Computed values

compound & symmetry & functional & calculated lowest direct band-gap energy E_dir [eV] \\
\hline
Hf3Si3N8 & R3 & r2SCAN meta-GGA & 3.206 \\